Simulation summary

compound; symmetry; theory; remark; minimum optical phonon frequency ω_min at the Γ point (imaginary modes negative) [cm-1]
CsTlTe; P3m1; DFT (PBEsol); -; 57.02
CsK4H5; C2/m; PET-OMAD-S+D3(BJ) (machine-learned potential); -; 43.13
CaVAs2O8; C2/m; DFT (PBEsol); -; 13.14
LaPtGa2; Cmcm; MACE-MPA-0 (machine-learned potential); -; 56.68
Hf4FeSi; P4/mcc; SevenNet-l3i5 (machine-learned potential); -; 35.31
SrPtGa; P-6m2; DFT (PBEsol); -; 84.49
Zr3TiVN5; Imm2; MACE-MPA-0 (machine-learned potential); not the ground state; 76.18
LaFeAl4; Pmma; SevenNet-l3i5 (machine-learned potential); -; 75.38
HfMo2N3; P6322; DFT (PBEsol); -; 121.1
Cd3ZnSe3Te; Cm; PET-OMat-S (machine-learned potential); -; 30.86
NbRu2Fe; P4/mmm; r2SCAN meta-GGA; -; 136.9
ZrAsS; Immm; DFT (PBEsol); -; 109.9
Fe4Pt2Pd3; C2/m; EAM (force field); -; 69.56
Y3Sc2AlN6; C2/m; DFT (PBEsol); -; 121.1
BaGeAs; P-6m2; MACE-MPA-0 (machine-learned potential); -; 48.99
K2Pd3Se4; Fmmm; SevenNet-0 (machine-learned potential); -; 22.12
RbLiRuF6; P312; SevenNet-0 (machine-learned potential); -; 56.34
CoAuIn3; P3m1; DFT (PBEsol); -; 70.61
CoPd2; Immm; PET-OMat-S (machine-learned potential); -; 125.6
K2HgCl4; C2/m; MACE-MPA-0+D3(BJ) (machine-learned potential); -; 27.46
Sc3Ru3Ge2Si; P-62m; SevenNet-0 (machine-learned potential); -; 83.96
Mg2Hf2Pt3; R-3m; MACE-MPA-0 (machine-learned potential); -; 67.63
YSc2Cu; Cmcm; PET-OMAD-S (machine-learned potential); -; 74.22
In2PSb; C2; PET-OMat-S+D3(BJ) (machine-learned potential); -; 43.11